First-principles data

Sr2In (P31m), mercury atom occupying an indium lattice site (6-fold site), 1-in-9 replacement
functional: OFR2
remark: doubtful: it includes the strain energy of another functional's geometry
substitution energy: 0.04 eV

Cr2FeGaN (P4/mmm), neutral iron on the gallium site, supercell size: 30 atoms, reference: pure elements
functional: hybrid DFT (HSE06)
remark: doubtful: it includes the strain energy of another functional's geometry
formation energy E_f: 0.72 eV

Cu5Au3In (Imm2)
functional: DFT (r2SCAN)
formation energy from the elements: -0.04 eV/atom

MnFe (P-6m2)
functional: DFT-PBEsol
average DOS within approximately ±0.4 eV of the Fermi level: 1.155 states/eV per atom